{"compound": "H-passivated Si(001)-2×1", "system": "band of the Ge-H stretch of GeH bonded to B, Ge and two Si (one mode per cell) at the reacting site after the step BH3(g) + H* → BH2* + H2(g) (at a surface Ge atom next to Ge), 2.4 nm² supercell", "method": "PBEsol", "remark": "not checked against measurements; the product may have lower forms; rough, from few k-points", "IR intensity per cell summed over both in-plane directions [km/mol]": 110}
{"compound": "β-Si3N4(0001) with NH2 and NH coverages of 6.0 and 6.0 nm⁻²", "system": "band of the N-H stretch of NH bonded to Mo and N (mixed with the antisymmetric N-H stretch of hydrogen-bonded NH2 bonded to N; one mode per cell) at the reacting site after the step N-MoF5* + N2H4 → N-MoF4(NHNH2)* + HF (earlier: MoF6 binds at N-H and loses F as HF; one surface proton had also moved), 1.5 nm² supercell", "method": "r²SCAN+rVV10", "remark": "not checked against measurements; the product may have lower forms", "out-of-plane IR intensity per cell [km/mol]": 2.9}
{"compound": "α-cristobalite SiO2(101) with 4.9 single silanols per nm²", "system": "band of the O-H stretch of hydrogen-bonded OH bonded to Si (the lower in wavenumber of 2 such; one mode per cell) at the reacting site after the step O-H* + Hf(MeCp)2Me(OMe) → O-Hf(MeCp)2(OMe)* + CH4, 1.6 nm² cell", "method": "rev-vdW-DF2", "remark": "not checked against measurements; the product may have lower forms", "out-of-plane IR intensity per cell [km/mol]": 64}
{"compound": "fluorinated α-Al2O3(0001), with 15.3 bridging F per nm²", "system": "band of the skeletal bend at Al bonded to three F and three O (mixed with the symmetric Al-F stretch of F bonded to two Al; motion of the slab's own bonds; one mode per cell), 1.4 nm² supercell", "method": "PBEsol", "remark": "not checked against measurements; less sure, as it couples to atoms that were held", "out-of-plane IR intensity per cell [km/mol]": 660}
{"compound": "bare AlN(10-10)", "system": "band of the symmetric C-H stretch of CH3 bonded to N (2 modes per cell) at the reacting site after the step SiMe3(NMe2) → SiMe3* + NMe2*, 0.9 nm² cell", "method": "rev-vdW-DF2", "remark": "not checked against measurements; the product may have lower forms", "out-of-plane IR intensity per cell [km/mol]": 14}
{"compound": "TiN(111), with a full layer of NH in the places of the next N", "system": "band of the antisymmetric Ti-N stretch of NH bonded to three Ti (mixed with the skeletal bend at NH bonded to three Ti; 6 modes per cell), 0.9 nm² supercell", "method": "rev-vdW-DF2", "remark": "not checked against measurements; an idealized termination; less sure, as it couples to atoms that were held", "out-of-plane IR intensity per cell [km/mol]": 0.0}
{"compound": "otherwise H-covered Ge(001)-2×1, with its top layer of Si", "system": "band of the rock of SiH2 bonded to two Ge (one mode per cell) at the reacting site before the step Cl* + H* → HCl(g) (with both atoms from the first of two neighbouring top atoms that aren't dimerised (SiH-Cl and SiH-H); each site atom also has an outer H), 2.6 nm² supercell", "method": "rev-vdW-DF2", "remark": "not checked against measurements", "out-of-plane IR intensity per cell [km/mol]": 0.0}
{"compound": "Ru(0001) (clean)", "system": "band of the wag of NH2 bonded to two Ru (one mode per cell) at the reacting site after the step NH3 → NH2* + H* (NH3 dissociates at a bond to H), 1.0 nm² supercell", "method": "r²SCAN+rVV10", "remark": "not checked against measurements; the product may have lower forms", "out-of-plane IR intensity per cell [km/mol]": 0.1}